Calculated properties

Q: What does r²SCAN give for SrPd2Sb (R-3m)?
A: The states at the Fermi level is 0.44 per eV per atom.

Q: What does r2SCAN+rVV10 give for hexagonal BiPdBa (P-6m2, No. 187)?
A: The states at Fermi level with spin-orbit coupling is 0.68 per eV per atom.

Task: estimate the r2SCAN+rVV10 result for orthorhombic Sr4AsSe2 (Cmcm, No. 63).
Answer: field gradient Vzz (As) 9.23 ×10²¹ V/m², field gradient's asymmetry (As) 0.93, quadrupole coupling size (As) 69.4 MHz, highest NQR line (As) 39.4 MHz, field gradient Vzz (Se) -0.58 ×10²¹ V/m² and field gradient's asymmetry (Se) 1

Q: What does HSE06 give for monoclinic Y6Te5Se (C2/m, No. 12)?
A: The theoretical band gap is 0.00 eV.